Computed values

OFR2 run on MoNi2 (Cmcm) finished: formation enthalpy = -0.08 eV per atom
BEEF-vdW run on Pd2AuCu3 (P4/mmm) finished: formation enthalpy = -0.12 eV per atom
SG4 run on Cs2TeF4Cl2 (I4/mmm) (remark: doubtful: it includes the strain energy of another functional's geometry) finished: formation enthalpy = -2.08 eV per atom
TPSS run on RbKAu2C4 (P-4m2) finished: formation enthalpy = 0.13 eV per atom
MS-PBEl run on SrPt2B2C (I4/mmm) finished: formation enthalpy = -0.49 eV per atom
r2SCAN+SOC run on ScZr4Cu (P4/mmm) finished: formation enthalpy = -0.04 eV per atom
DFT (LDA) run on ScAuPtZn (F-43m) finished: formation enthalpy = -0.78 eV per atom
DFT (LDA) run on AlB4As5 (R3m) finished: formation enthalpy = 0.00 eV per atom